{"compound": "carbon interstitial near the heterointerface of an amorphous HfO₂ film on amorphous InGaZn₄O₇", "system": "4.5 Å into the amorphous InGaZn4O7 from interface 2, bonded to 3 O at charge +4, bonded to 1 Ga + 2 O at charge +2", "method": "TASK", "remark": "one site in one model; a metastable level in HSE06; the glass itself may hold the carrier; includes a wider rearrangement of the stack; the defect moves or rebonds away from this site; not converged with the cell's size; the same calculation in HSE06 missed its lab check", "transition level above valence band of amorphous InGaZn4O7 (+4/+3) [eV]": 1.80, "transition level above valence band of amorphous InGaZn4O7 (+3/+2) [eV]": 0.73}
{"compound": "gallium interstitial near the heterointerface of an amorphous Al₂O₃ film on amorphous InGaZn₄O₇", "system": "interface 1, 1.0 Å into a-InGaZn₄O₇, charge +3: bonded to 5 O, charge +1: bonded to 3 O + 1 Zn", "method": "HISS", "remark": "one site in one model; one charge is only metastable; includes a wider rearrangement of the stack; the defect moves or rebonds away from this site; the same calculation in HSE06 missed its lab check", "transition level above valence band of amorphous InGaZn4O7 (+3/+2) [eV]": 4.37, "transition level above valence band of amorphous InGaZn4O7 (+3/+1) [eV]": 3.45}